Simulation summary

We ran PBEsol on AgAuIn4 in I422 and found that its volume is 21.7 Å³/atom.
We ran PET-MAD-S 1.6 (machine-learned potential) on Fr4OCl2 in I4/mmm and found that its volume is 42.0 Å³/atom.
We ran PBEsol on K2MgZrS4 in P2/m and found that its volume is 22.5 Å³/atom.
When Mg4ZnSTe3Se in P1 is calculated with SevenNet-l3i5 (machine-learned potential), the volume is 29.6 Å³/atom.
We ran LDA on MgHg2S3 in Cmc21 and found that its volume is 23.8 Å³/atom.
When SrNiTeO6 in P312 is calculated with HSE06, the volume is 13.1 Å³/atom.
We ran MACE-MPA-0 (machine-learned potential) on Zr6C2N3O in C2/m and found that its volume is 12.5 Å³/atom.
We ran PBEsol on Ag4CuZn5 in P4/mmm and found that its volume is 14.6 Å³/atom.
When TiWPt2Si4 in P2/m is calculated with r²SCAN, the volume is 14.8 Å³/atom.
We ran PET-OMAD-S (machine-learned potential) on ScInN2 in Pmc21 and found that its volume is 14.8 Å³/atom.
When YScPd in P-62m is calculated with r²SCAN, the volume is 23.0 Å³/atom.
When Lu2MoO6 in I-42m is calculated with r2SCAN+rVV10, the volume is 13.3 Å³/atom.